Computed values

crystal	space group	theory	orientationally averaged effective hole mass (harmonic average) [m0]
Zn7S2Se5	R3m	DFT (PBE)	0.294